{"compound": "LiY2AgTe4", "space_group": "P-4", "method": "r2SCAN+rVV10", "formation energy per atom [eV/atom]": -1.28}